Calculated properties

HSE12s gives InGa4AlN6 (P3) an optical reflectance for 589 nm light of 15.01 %, a 589 nm refractive index of 2.265, an optical extinction coefficient at a wavelength of 589 nm of 0.000, a 193 nm refractive index of 2.768 and an optical extinction coefficient at a wavelength of 193 nm of 0.701.

r2SCAN+rVV10 gives Sc$_{2}$CuInO$_{5}$ (P3m1, #156) an optical reflectance for 589 nm light of 13.15 %, a 589 nm refractive index of 2.087, an optical extinction coefficient at a wavelength of 589 nm of 0.289, a 193 nm refractive index of 2.401 and an optical extinction coefficient at a wavelength of 193 nm of 1.105.

SCAN gives V$_{3}$B$_{2}$ (P4/mbm, #127) (-1.6% (001) biaxial strain) an optical reflectance for 589 nm light of 54.70 %, a 589 nm refractive index of 3.629, an optical extinction coefficient at a wavelength of 589 nm of 3.259, a 193 nm refractive index of 1.969 and an optical extinction coefficient at a wavelength of 193 nm of 2.301.

PBEsol gives LaNi4Si (Cmmm) an optical reflectance for 589 nm light of 58.78 %, a 589 nm refractive index of 2.333, an optical extinction coefficient at a wavelength of 589 nm of 3.396, a 193 nm refractive index of 1.466 and an optical extinction coefficient at a wavelength of 193 nm of 1.841.

r2SCAN gives La$_{2}$Pt$_{4}$InSn$_{3}$ (P-4m2, #115) an optical reflectance for 589 nm light of 48.71 %, a 589 nm refractive index of 2.618, an optical extinction coefficient at a wavelength of 589 nm of 2.707, a 193 nm refractive index of 1.551 and an optical extinction coefficient at a wavelength of 193 nm of 1.933.

r2SCAN+D3(BJ) predicts that HfNbPtS$_{6}$ (P3m1, #156) (-1% strain applied along the [11-20] axis) has an optical reflectance for 589 nm light of 37.02 %, a 589 nm refractive index of 3.782, an optical extinction coefficient at a wavelength of 589 nm of 1.073, a 193 nm refractive index of 2.227 and an optical extinction coefficient at a wavelength of 193 nm of 1.777.

PBEsol gives ZrRuSi (P-62m, #189) (remark: doubtful: the k-mesh, or the interpolation on it, may be too coarse) an optical reflectance for 589 nm light of 56.16 %, a 589 nm refractive index of 4.187 and an optical extinction coefficient at a wavelength of 589 nm of 3.361.

PBEsol gives Zr$_{2}$AuGa$_{3}$ (R-3m, #166) an optical reflectance for 589 nm light of 47.63 %, a 589 nm refractive index of 3.498, an optical extinction coefficient at a wavelength of 589 nm of 2.546, a 193 nm refractive index of 1.249 and an optical extinction coefficient at a wavelength of 193 nm of 2.465.

AM05 predicts that TaPt (Pm-3m) has an optical reflectance for 589 nm light of 80.27 %, a 589 nm refractive index of 0.662, an optical extinction coefficient at a wavelength of 589 nm of 3.263, a 193 nm refractive index of 1.776 and an optical extinction coefficient at a wavelength of 193 nm of 2.821.

r2SCAN gives Al$_{3}$B$_{4}$N$_{6}$As (R3m, #160) (+1.6% (0001) biaxial strain) an optical reflectance for 589 nm light of 13.26 %, a 589 nm refractive index of 2.144, an optical extinction coefficient at a wavelength of 589 nm of 0.038, a 193 nm refractive index of 2.917 and an optical extinction coefficient at a wavelength of 193 nm of 0.969.

r2SCAN predicts that Ca2VO4 (I-42d) (no spin) has an optical reflectance for 589 nm light of 9.849 %, a 589 nm refractive index of 1.912, an optical extinction coefficient at a wavelength of 589 nm of 0.060, a 193 nm refractive index of 2.070 and an optical extinction coefficient at a wavelength of 193 nm of 0.825.

PBEsol gives W$_{4}$Fe$_{5}$Ge (P4/mmm, #123) an optical reflectance for 589 nm light of 58.78 % and a 193 nm refractive index of 1.238.

N12 gives Ta$_{2}$MoGe$_{2}$Si$_{4}$ (C2, #5) (under 6 GPa pressure) an optical reflectance for 589 nm light of 53.17 %, a 589 nm refractive index of 5.117, an optical extinction coefficient at a wavelength of 589 nm of 2.508, a 193 nm refractive index of 2.051 and an optical extinction coefficient at a wavelength of 193 nm of 3.640.

r2SCAN gives PtCu$_{3}$ (Pmm2, #25) an optical reflectance for 589 nm light of 61.73 %, a 589 nm refractive index of 2.488, an optical extinction coefficient at a wavelength of 589 nm of 3.720 and an optical extinction coefficient at a wavelength of 193 nm of 1.679.

rev-vdW-DF2 gives InB$_{3}$N$_{2}$P$_{2}$ (Pmm2, #25) an optical reflectance for 589 nm light of 35.09 %, a 589 nm refractive index of 3.092, an optical extinction coefficient at a wavelength of 589 nm of 1.520, a 193 nm refractive index of 2.929 and an optical extinction coefficient at a wavelength of 193 nm of 0.853.

r2SCAN predicts that Sn$_{2}$BiSbTe$_{5}$ (P1, #1) (P1 ordered phase, 33% dissimilar pairs) has an optical reflectance for 589 nm light of 61.43 %, a 589 nm refractive index of 3.779, an optical extinction coefficient at a wavelength of 589 nm of 4.043, a 193 nm refractive index of 1.400 and an optical extinction coefficient at a wavelength of 193 nm of 1.308.

PBEsol gives Al$_{6}$N$_{2}$P$_{3}$Sb (Pm, #6) an optical reflectance for 589 nm light of 31.01 %, a 589 nm refractive index of 3.408, an optical extinction coefficient at a wavelength of 589 nm of 0.573, a 193 nm refractive index of 1.757 and an optical extinction coefficient at a wavelength of 193 nm of 2.531.

r2SCAN predicts that Bi$_{5}$GeS$_{4}$ (I4/m, #87) has an optical reflectance for 589 nm light of 53.66 %, a 589 nm refractive index of 2.678, an optical extinction coefficient at a wavelength of 589 nm of 3.096, a 193 nm refractive index of 1.042 and an optical extinction coefficient at a wavelength of 193 nm of 1.567.

PBEsol predicts that CdPbAs$_{2}$ (Ama2, #40) has an optical reflectance for 589 nm light of 37.08 %, a 589 nm refractive index of 3.177, an optical extinction coefficient at a wavelength of 589 nm of 1.659, a 193 nm refractive index of 0.953 and an optical extinction coefficient at a wavelength of 193 nm of 2.108.

r2SCAN gives B5AlN4Sb2 (R3) an optical reflectance for 589 nm light of 27.65 %, a 589 nm refractive index of 3.151, an optical extinction coefficient at a wavelength of 589 nm of 0.434, a 193 nm refractive index of 2.282 and an optical extinction coefficient at a wavelength of 193 nm of 1.611.

HSE06+BSE gives SrPbMgH$_{6}$ (P3m1, #156) (strained +3.6% in shear between [0001] and [1-100]) an optical reflectance for 589 nm light of 25.87 % and a 589 nm refractive index of 3.070.

LDA gives B2 TiRu (Pm-3m, #221) (strained +6.75% in shear between [110] and [001]) an optical reflectance for 589 nm light of 62.07 %, a 589 nm refractive index of 5.688, an optical extinction coefficient at a wavelength of 589 nm of 3.906, a 193 nm refractive index of 0.783 and an optical extinction coefficient at a wavelength of 193 nm of 2.799.

PBEsol predicts that NbWCo$_{8}$ (P4/m, #83) has an optical reflectance for 589 nm light of 61.57 %, a 589 nm refractive index of 4.129, an optical extinction coefficient at a wavelength of 589 nm of 4.083, a 193 nm refractive index of 0.924 and an optical extinction coefficient at a wavelength of 193 nm of 2.267.

PBEsol gives Ag$_{3}$C (P6$_{3}$22, #182) (same cell size and shape as Pd$_{3}$C) an optical reflectance for 589 nm light of 48.20 %, a 589 nm refractive index of 2.700, an optical extinction coefficient at a wavelength of 589 nm of 2.675, a 193 nm refractive index of 1.561 and an optical extinction coefficient at a wavelength of 193 nm of 1.637.